DFT-r2SCAN run on Nb3MoC4(100) slab (#221) finished: surface energy σ = 1.5 J m⁻²
G₀W₀@r²SCAN run on MgBe3GeN4 (#156), start: r²SCAN finished: minimum direct G0W0 band gap (r2SCAN starting point) = 3.23 eV, lowest direct bandgap relative to the fundamental bandgap (one-shot GW from r2SCAN) = 0.00 eV
DFT-r2SCAN run on ZnCo3S4 (#156) finished: E_f = -0.6 eV/atom
Boltzmann equation in PET-MAD, on a structure that the potential relaxed and DFT didn't run on ZnSnN2 (#115), temperature: 300, grain: 20 finished: mean phonon thermal conductivity κph at room temperature and 20 nm grain size from the Boltzmann transport equation with a machine-learned interatomic potential = 11.01 W m⁻¹ K⁻¹
DFT-HSE06 run on CuGaSi2As4 (#121) finished: HSE06 maximum zone-center phonon frequency without the non-analytical term correction = 439 1/cm, IR intensity of the strongest mode (HSE06) = 588 km/mol per formula unit, volume-normalised total infrared band strength at the HSE06 level = 7.44 km/mol per Å³, HSE06 intensity of the strongest IR band as a share of the total IR intensity = 47 %, HSE06 frequency of the most intense IR mode = 372 1/cm
DFT-r2SCAN run on Pd2In2Ga (#164) finished: G = 45 GPa, elastic modulus = 118 GPa
r²SCAN+U run on FeSnO3F (#38), temperature: 300, grain: 20 (remark: without scattering by spins) finished: r2SCAN+U Boltzmann-transport lattice thermal conductivity κl along the highest-κ direction at room temperature = 15.31 W m⁻¹ K⁻¹, directionally averaged isotopically pure lattice thermal conductivity κ_lat at room temperature from the Boltzmann transport equation with r²SCAN+U = 11.75 W m⁻¹ K⁻¹, a-axis lattice thermal conductivity κ_lat at room temperature (r2SCAN+U, phonon BTE) = 15.31 W m⁻¹ K⁻¹, r2SCAN+U phonon thermal conductivity in the b direction at room temperature from the Boltzmann transport equation = 11.87 W m⁻¹ K⁻¹, lattice thermal conductivity along the c axis at room temperature (BTE, r2SCAN+U) = 7.65 W m⁻¹ K⁻¹
r²SCAN, at 300 K with vibrations run on Ti3Co2Cd (#227) finished: equilibrium volume at room temperature (r2SCAN + phonons) = 15.29 Å3/atom
DFT-r2SCAN run on Hg3Be4Te7 (#5) finished: E_f = -0.3 eV/atom
isotropic Eliashberg theory in r²SCAN run on Ti4N3Cl2 (#164), spin-orbit: if heavy finished: superconducting critical temperature Tc from the isotropic Eliashberg equations = 4.6 K
DFT-r2SCAN run on TmSiO(0001) slab (#166) finished: surface energy σ = 1.1 J m⁻²
DFT-r2SCAN run on Sc2TiO5(110) slab (#63) finished: valence band maximum below the vacuum level = 6.4 eV
DFT-r2SCAN run on TaVTc2 (#225) finished: average interband ε2 from 800 to 2500 nm = 49.7, average 700–1350 nm optical absorption per particle volume for a small spherical nanoparticle in water = 2.6 μm² per μm³, average 400–700 nm optical absorption per particle volume for a small spherical nanoparticle in water = 8.3 μm² per μm³
r²SCAN+rVV10 run on Th3P4-type La3Te4 finished: E_f = -1.9 eV/atom
r²SCAN+U run on AlMoO3 (#187) finished: ρ_calc = 5.39 g/cm3, formation energy with respect to competing phases = 13 meV/atom
r²SCAN+U run on NaCuO2 (C2/m), temperature: 300 finished: r2SCAN+U Boltzmann-transport lattice thermal conductivity κl along the highest-κ direction at room temperature = 41.12 W m⁻¹ K⁻¹, directionally averaged isotopically pure lattice thermal conductivity κ_lat at room temperature from the Boltzmann transport equation with r²SCAN+U = 19.14 W m⁻¹ K⁻¹, r2SCAN+U BTE 4ph share of heat-carrying phonon scattering at room temperature = 13.7 %, phonon mean free path at 50% cumulative lattice thermal conductivity at room temperature (BTE, r2SCAN+U) = 25.7 nm, a-axis lattice thermal conductivity κ_lat at room temperature (r2SCAN+U, phonon BTE) = 6.06 W m⁻¹ K⁻¹, r2SCAN+U phonon thermal conductivity in the b direction at room temperature from the Boltzmann transport equation = 41.12 W m⁻¹ K⁻¹
DFT-HSE06 run on HfOS (#198) finished: calculated smallest direct gap = 4.78 eV, calculated electronic band gap Eg with SOC included = 3.88 eV
HSEsol run on NaCl-type MgTe finished: static dielectric constant κ = 22 [lab value: MgTe (β, wurtzite, P63mc): static permittivity 6.1]
r²SCAN+rVV10 run on CsGaSb4 (#62), temperature: 300 finished: max. principal κL (300 K, BTE, r2SCAN) = 3.48 W m⁻¹ K⁻¹, mean κ_lat at room temperature with no phonon–isotope scattering (r2SCAN phonon BTE) = 1.71 W m⁻¹ K⁻¹, proportion of heat-carrying phonon scattering due to four-phonon interactions in an r2SCAN BTE calculation at room temperature = 13.3 %, phonon mean free path at which the normalized cumulative κL reaches 0.5 (BTE with r2SCAN, T = 300 K) = 19.5 nm, r2SCAN phonon thermal conductivity in the a direction at room temperature from Boltzmann transport theory = 0.83 W m⁻¹ K⁻¹, phonon thermal conductivity along b at room temperature from r²SCAN Boltzmann transport calculations = 3.48 W m⁻¹ K⁻¹
DFT-r2SCAN run on Ti2Nb2V3Zn5 (#187) (remark: the magnetic order is undecided) finished: maximum on-site magnetic moment = 0.56 Bohr magnetons, μ0M = 0.11 T, absolute DOS spin polarization at EF = 10 %, energy change from FM to the most stable non-FM ordering = 0.0 meV per magnetic atom
DFT-r2SCAN run on Sr2TiO3 (Immm) finished: compression modulus = 105 GPa
r²SCAN+rVV10 run on CH2BN (#25) finished: compression modulus = 87 GPa
DFT-HSE06 run on SbBO3 (#7) finished: calculated smallest direct gap = 4.76 eV, calculated electronic band gap Eg with SOC included = 4.72 eV, ρ_calc = 3.53 g/cm3, formation energy with respect to competing phases = 61 meV/atom
DFT-r2SCAN run on SrPd2Ge(10-14) slab (#166) finished: E_vac − EF = 3.6 eV